(101) surface of α-cristobalite SiO2 with 4.9 Q³ silanols/nm², band of the Si-O stretch of OH bonded to Si (the higher in wavenumber of 2 such; one mode per cell) at the reacting site after the step Mg-O-H* + Hf(NMe2)4 → Mg-O-Hf(NMe2)3* + HNMe2 (earlier: MgCp2 binds at O-H and loses Cp as CpH, then H2O replaces the grafted group's Cp with OH, releasing CpH), A_cell = 1.6 nm²; r2SCAN+rVV10 (remark: not checked against measurements; the product may have lower forms); absolute IR intensity A per cell (E-field perpendicular to the surface) 59 km/mol